Simulation summary

According to BLYP, the (100) surface of SnZn2Sb2 (I4cm) (4.2 Å film) (remark: doubtful) has an average DOS within approximately ±0.2 eV of the Fermi level of 0.389 states/eV per atom.

At the DFT-HSE06 level, Mn$_{2}$HfWO$_{8}$(010) surface (Cmmm) (10.5 Å thin film) (remark: not the ground state) shows a magnetic moment per atom of 0.7 μB/atom.

According to DFT-r2SCAN, Zr$_{2}$CuAuIn$_{2}$ (P$\bar{4}$m2) has a calculated E$_{gap}$ of 0.0 eV.

According to HSE12, a slab cut parallel to the (110) plane of Cs$_{2}$In$_{2}$As$_{2}$S (thickness ≈ 12 Å, indices referred to the ordered cell, K substituted for the outermost Cs) has a calculated E$_{gap}$ of 1.9 eV.

According to DFT-r2SCAN, an indium dopant on an iron site (In$_{\mathrm{Fe}}$) in edgarite (Nb$_{3}$FeS$_{6}$) (P6$_{3}$22) (substitution level 1/4) (remark: doubtful: the run may have ended in a false, metastable or unconverged electronic or spin state) has an energy of substitution of -0.2 eV.

According to DFT-HSE06, Tl substituting for In in chalcopyrite CuInS2 (I-42d) (1 in 8) has a calculated widest band gap in the vicinity of the Fermi level of 0.941 eV and a calculated energy of the lowest unoccupied state relative to the highest occupied state of 0.941 eV. When undoped CuInS2 (chalcopyrite, I-42d) is measured, the band gap is 1.53 eV (300 K).

At the HISS level, Zn$_{2}$Hg$_{2}$SSe$_{3}$ (Cm) shows a calculated E$_{gap}$ of 1.1 eV.

At the DFT-r2SCAN level, ScIn$_{3}$Si$_{4}$O$_{14}$ (R$\bar{3}$m) shows an atomic volume of 9 Å³ per atom.

According to PBEsol+DMFT, CoCu$_{3}$Al$_{4}$ (P4/mmm) has a max. long-lived d moment (PM state) of 0.267 μB and a largest instantaneous d-electron local moment of 1.312 μB.

According to DFT-r2SCAN, a cadmium dopant on a gallium site (Cd$_{\mathrm{Ga}}$) (site 4 of 6) in a sheet of Ga$_{3}$SeS$_{2}$ (substitution level 1/18) has an ionisation energy of 6.0 eV.

At the DFT-r2SCAN level, TaNb2C3 (C2/m) shows an average DOS within approximately ±0.4 eV of the Fermi level of 0.326 states/eV per atom.

According to DFT-HSE06, Cs$_{2}$PaF$_{7}$(001) surface (C2/c) (13.9 Å thin film) (remark: doubtful: this method may have relaxed the cell to another structure than the given one) has an E$_{surf}$ of 0.1 J/m².